Crystal, Symmetry, System, Method, Remark, EA [eV]
LiO6Si2V, C2/c, "(001)-oriented surface, 7.4 Å thin film", HSE06, doubtful, 5.88
AsGa3P2, Cc, "(010)-oriented surface, 17.5 Å thin film", HISS, -, 3.95